Calculated properties

* LaTi3Si4 [Pm, No. 6], Sb substituting for Si (site 3 of 4), 25% Sb: MS2 density of states within about 0.4 eV of the Fermi level 0.604 states/eV per atom
* LuGa3 [Pm-3m, No. 221], (111) facet, 12.0 Å film: SCAN (remark: doubtful: it includes the strain energy of another functional's geometry) surface energy 1.10 J/m2
* BaSnF4 [P4/nmm], sheet, 1 layer: PET-MAD-S 1.6+D3(BJ) (machine-learned potential) cleavage energy 0.31 J/m2
* γ-Li3BN2, neutral missing B atom, 24-atom cell: DFT (PBEsol) net spin moment of the cell 1 μB, largest spin moment on one atom 0.314 μB